Simulation summary

diamond-cubic carbon, Mo hopping between interstitial positions, q = 0 | RPA+ on r2SCAN's orbitals (remark: At the highest saddle the closed shell isn't the lowest electronic state; r2SCAN's gap at that k-point is only 0.31 eV in one structure, and the RPA is unsure at small gaps) | migration barrier in all three dimensions: 4.30 eV
tetragonal strontium titanate, S hopping between interstitial positions, q = +2 | HSE | energy barrier for three-dimensional migration: 1.11 eV
monoclinic hafnium oxide, Si hopping between interstitial positions, q = +4 | CCSD(T) embedded in RPA+ (remark: this method missed its lab check) | diffusion barrier in the (1 0 0) plane: 2.62 eV
hexagonal boron nitride, S hopping between interstitial positions, q = 0 | HSE (remark: this method missed its lab check) | diffusion barrier in the (0 0 1) plane: 0.14 eV